{"compound": "bare Ru(0001)", "system": "C atom (bonded to 3 H and N; one of 8 alike) of intact adsorbed Ti(NMe2)4, coverage 0.99 per nm²", "method": "r²SCAN ΔSCF on r²SCAN+rVV10 geometries", "remark": "not checked against measurements", "core-level C 1s binding-energy shift (relative to C bonded to 3 H and N in gaseous Ti(NMe2)4, a mean over 8 such atoms, after adding the adsorbate-free surface's work function) [eV]": -0.34, "initial-state part of the C 1s shift (relative to C bonded to 3 H and N in gaseous Ti(NMe2)4, a mean over 8 such atoms, after adding the adsorbate-free surface's work function) [eV]": 2.02, "final-state (screening) part of the C 1s shift (relative to C bonded to 3 H and N in gaseous Ti(NMe2)4, a mean over 8 such atoms, after adding the adsorbate-free surface's work function) [eV]": -2.36}
{"compound": "hydroxylated monoclinic HfO2(-111), with 2.3 terminal OH and 2.3 bridging OH per nm²", "system": "C atom (bonded to 3 H and Si; C-Si 1.87 Å) of intact adsorbed SiMe2Cl2, coverage 0.76 per nm²", "method": "PBEsol ΔSCF on r²SCAN+rVV10 geometries", "remark": "not checked against measurements; partly dissociated, with a bond stretched by over 18%; at best metastable, as a reacted form is lower", "core-level C 1s binding-energy shift (relative to C bonded to 3 H and Si in gaseous SiMe2Cl2) [eV]": -1.27}
{"compound": "bare β-Ga2O3(010)", "system": "C atom (in CH3; bonded to 3 H, and to Ga of the surface) of reacted AlMe3 (split into C2H6Al (on Ga and O) and CH3 (on Ga)), coverage 0.73 per nm²", "method": "HSE06 ΔSCF on r²SCAN+rVV10 geometries", "remark": "not checked against measurements; the surface is metastable, as it has a lower form; other products may be lower", "C 1s XPS chemical shift vs. gas-phase Al(CH3)3 (its C bonded to 3 H and Al) [eV]": -0.21}
{"compound": "bare Co(0001)", "system": "C atom (in C5MoO5; bonded to O and Mo, and to 3 Co of the surface) of the adsorbed product of the step Mo(CO)6 → Mo(CO)5* + CO*, coverage 1.19 per nm²", "method": "r²SCAN ΔSCF on r²SCAN+rVV10 geometries", "remark": "not checked against measurements; the product may have lower forms", "C 1s core-level shift (work function of the adsorbate-free surface added) with respect to C bound to O and Mo in gaseous molybdenum hexacarbonyl [eV]": -3.18, "initial-state part of the C 1s shift (relative to C bonded to O and Mo in gaseous hexacarbonylmolybdenum, after adding the adsorbate-free surface's work function) [eV]": 0.04, "final-state (screening) part of the C 1s shift (relative to C bonded to O and Mo in gaseous hexacarbonylmolybdenum, after adding the adsorbate-free surface's work function) [eV]": -3.22}
{"compound": "buckled-dimer Si0.5Ge0.5(100)p(2×2) surface without adsorbates", "system": "C atom (bonded to 2 H, C and S) of intact adsorbed EtSH, adsorption density 0.82 nm⁻²", "method": "r²SCAN ΔSCF on r²SCAN+rVV10 geometries", "remark": "not checked against measurements; one random arrangement of the alloy; less sure, as electrons probably drifted into a level that the hole pulls down", "core-level C 1s binding-energy shift relative to C bonded to 2 H, C and S in gaseous EtSH [eV]": -0.88, "final-state (screening) part of the C 1s shift (relative to C bonded to 2 H, C and S in gaseous EtSH) [eV]": -2.26}
{"compound": "hydroxyl-covered monoclinic ZrO2(-111) with a bridging OH density of 4.5 × 10¹⁴ cm⁻²", "system": "C atom (in C16H41HfN4; bonded to 2 H, N and C; one of 8 alike) of reacted Hf(NEt2)4 (turned into C16H41HfN4 (with H from the slab, on O)), adsorption density 0.56 nm⁻²", "method": "HSE06 ΔSCF on r²SCAN+rVV10 geometries", "remark": "not checked against measurements; other products may be lower", "core-level C 1s binding-energy shift (relative to C bonded to 2 H, N and C in gaseous Hf(NEt2)4, a mean over 8 such atoms) [eV]": -0.39}
{"compound": "diamond (carbon)", "system": "substitutional aluminum impurity adjacent to a carbon vacancy, charge +1, atom: C with 4 C at 1.51 to 1.55 Å, 2.7 Å from the defect", "method": "r²SCAN ΔSCF", "remark": "such values missed their lab check; one k-point can split like atoms by about 0.3 eV; less sure, as charge may have moved towards the hole", "C 1s core-level shift (CLS) referenced to the ideal bulk crystal [eV]": 0.53, "core-hole screening component of the carbon 1s XPS chemical shift vs. the defect-free crystal [eV]": -0.14}
{"compound": "4H-silicon carbide", "system": "aluminum atom occupying a silicon lattice site adjacent to an arsenic atom occupying a silicon lattice site, 4H polytype, charge 0, on the Si site with 4 C at 1.89 to 1.90 Å and the Si site with 4 C at 1.88 to 1.89 Å, atom: C with 2 Si at 1.87 Å, 1 As at 1.89 Å and 1 Al at 1.99 Å, 1.9 Å from the defect", "method": "PBEsol ΔSCF on r²SCAN geometries", "remark": "such values missed their lab check", "ΔEB(C 1s) relative to the same site in the perfect lattice [eV]": 0.10, "ΔEB(C 1s) relative to the perfect-crystal C site average [eV]": 0.13}
{"compound": "α-cristobalite SiO2(101) with 4.9 single silanols per nm²", "system": "C atom (in C4H10O2Sb; bonded to 3 H and C; one of 2 alike) of the adsorbed product of the step O-H* + Sb(OEt)3 → O-Sb(OEt)2* + EtOH, coverage 0.61 per nm²", "method": "PBEsol ΔSCF on r²SCAN+rVV10 geometries", "remark": "not checked against measurements; the product may have lower forms; less sure, as electrons probably drifted into a level that the hole pulls down", "core-level C 1s binding-energy shift (relative to C bonded to 3 H and C in gaseous Sb(OEt)3) [eV]": -0.41}
{"compound": "4H-SiC with SiO2 films on its polar faces", "system": "C atom (bonded to 3 Si at 1.79 Å; 2.2 Å from the defect's centre; 3.9 Å into the 4H-SiC from the interface at the Si face (0001) of 4H-SiC) at a Si vacancy with added 2 H (charge -2; 3.4 Å into the 4H-SiC from the interface at the Si face (0001) of 4H-SiC) in a stack", "method": "HSE06 ΔSCF", "remark": "atoms' shifts narrowly missed their lab check; one small model of the interface", "C 1s BE shift (reference: mean peak position inside defect-free 4H-SiC) [eV]": -2.59}
{"compound": "bare Cu(111) slab", "system": "C atom (bonded to 2 H, C and In) of intact adsorbed (3-dimethylaminopropyl)dimethylindium, adsorption density 1.14 nm⁻²", "method": "r²SCAN ΔSCF on r²SCAN+rVV10 geometries", "remark": "not checked against measurements; partly dissociated, with a bond stretched by over 18%; at best metastable, as a reacted form is lower", "core-level C 1s binding-energy shift (relative to C bonded to 2 H, C and In in gaseous InMe2(dmp), after adding the adsorbate-free surface's work function) [eV]": -0.99, "initial-state part of the C 1s shift (relative to C bonded to 2 H, C and In in gaseous InMe2(dmp), after adding the adsorbate-free surface's work function) [eV]": 1.12, "final-state (screening) part of the C 1s shift (relative to C bonded to 2 H, C and In in gaseous InMe2(dmp), after adding the adsorbate-free surface's work function) [eV]": -2.11}
{"compound": "clean Ge(100)-p(2×2) surface with asymmetric dimers", "system": "C atom (in C4H13N2Si; bonded to 3 H and N; one of 4 alike) of the adsorbed product of the step SiH(NMe2)3 → SiH(NMe2)2* + NMe2*, adsorption density 0.78 nm⁻²", "method": "HSE06 ΔSCF on r²SCAN+rVV10 geometries", "remark": "not checked against measurements; the product may have lower forms", "ΔEB(C 1s) relative to gas-phase 3DMAS (C bound to 3 H and N) [eV]": -0.36}
{"compound": "Si(100)-(2×1), with one F on each dimer atom", "system": "C atom (in C2H4; bonded to 2 H and C, and to Si of the surface; one of 2 alike) of reacted C2H4 (inserted into a surface Si-Si bond), coverage 0.85 per nm²", "method": "r²SCAN ΔSCF on r²SCAN+rVV10 geometries", "remark": "not checked against measurements; other products may be lower", "C 1s binding energy minus that of C bonded to 2 H and C in gaseous C2H4 [eV]": -0.41, "initial-state C 1s CLS vs. C with 2 H and one C as nearest neighbors in C2H4 vapor [eV]": 1.91, "C 1s BE shift due to final-state effects (ref. C bound to 2 H and C in C2H4 vapour) [eV]": -2.32}
{"compound": "(0001) surface of β-Si3N4 with NH2 and NH coverages of 6.0 and 6.0 nm⁻²", "system": "C atom (in a molecule with no bond to the surface; bonded to 2 H, O and C; one of 4 alike) of intact adsorbed Si(OEt)4, adsorption density 0.67 nm⁻²", "method": "PBEsol ΔSCF on r²SCAN+rVV10 geometries", "remark": "not checked against measurements", "ΔBE C 1s vs. C bonded to 2 H, O and C in Si(OEt)4(g) [eV]": -1.03}
{"compound": "hydroxylated α-Al2O3 (0001) facet with bridge-bonded OH at a surface concentration of 15.3/nm²", "system": "C atom (in C13H17HfO; bonded to H, 2 C and Hf; C-C 1.45 to 1.46 Å, C-Hf 2.49 Å) of the adsorbed product of the step O-H* + Hf(MeCp)2Me(OMe) → O-Hf(MeCp)2(OMe)* + CH4, adsorption density 0.73 nm⁻²", "method": "HSE06 ΔSCF on r²SCAN+rVV10 geometries", "remark": "not checked against measurements; the product may have lower forms", "core-level C 1s binding-energy shift (relative to C bonded to H, 2 C and Hf in gaseous Hf(MeCp)2Me(OMe), a mean over 4 such atoms) [eV]": -2.85}
{"compound": "bare W(110) slab", "system": "C atom (bonded to 3 H and N; one of 6 alike) of intact adsorbed ZrCp(NMe2)3, adsorption density 0.88 nm⁻²", "method": "r²SCAN ΔSCF on r²SCAN+rVV10 geometries", "remark": "not checked against measurements; partly dissociated, with a bond stretched by over 18%", "C 1s XPS chemical shift vs. C bonded to 3 H and N in gas-phase CpZr[N(CH3)2]3 (adsorbate-free surface work function added) [eV]": -0.32, "initial-state part of the C 1s shift (relative to C bonded to 3 H and N in gaseous ZrCp(NMe2)3, after adding the adsorbate-free surface's work function) [eV]": 1.95, "final-state (screening) part of the C 1s shift (relative to C bonded to 3 H and N in gaseous ZrCp(NMe2)3, after adding the adsorbate-free surface's work function) [eV]": -2.27}